Simulation summary

Compound  Space group  System  Functional  Single-axis instantaneous local moment (frontier-band DMFT) [μB]
perovskite lanthanum vanadite  No. 62  bands: r2scan, kelvin: 600  r2SCAN+DMFT on the frontier bands at 600 K  1.98